{"compound": "adsorbed Al(C₂H₅)₃ on a NiAl(110) surface terminated by aluminum and nickel and already carrying 1.2 acetylacetonate ligands per square nanometer", "system": "1.64 nm² cell, acac: acetylacetonate", "method": "RPBE//rev-vdW-DF2", "remark": "the same calculation in rev-vdW-DF2 missed its lab check on clean surfaces; the clean surface's cell may differ in width", "change in adsorption energy relative to the clean surface (positive = weaker binding) [eV]": 0.38}
{"compound": "electron-induced cleavage of a free NbCl₅(NH₃) molecule into neutral NbCl₅, the NH₃⁺ fragment ion and 2 outgoing electrons", "method": "CCSD(T)//ωB97X-D3(BJ)", "remark": "not checked against measurements", "thermodynamic threshold (T = 0 K) [eV]": 11.25}
{"compound": "carbon (C)", "space_group": "Fd3̄m", "system": "Fe(C) defect, charge +1, spin 1/2, about D2d symmetry, nucleus: C with 4 C at 1.54 Å, 3.56 Å from the atom with the most spin, mean of 4 alike", "method": "PBEsol on HSE06 geometries", "remark": "not a gapped ground state in this method", "A_iso(¹³C) [MHz]": 0.01, "b(¹³C) (where A∥ = a + 2b) [MHz]": 0.30, "spin density integrated over the atom's Voronoi cell [electrons]": 0.001}
{"compound": "amorphous Ga2O3", "system": "O atom (bonded to 3 Ga; 3.32 Å from the defect) at interstitial H (charge +1; as a hydroxyl; nearest metals Ga at 2.4 Å, Ga at 2.5 Å, Ga at 2.7 Å, Ga at 3.0 Å and Ga at 3.5 Å)", "method": "HSE06 on r²SCAN geometries", "remark": "such values missed their lab check; a learned potential made the glass; includes a lasting rearrangement of the glass", "¹⁷O NMR quadrupolar coupling parameter C_Q [MHz]": 5.15}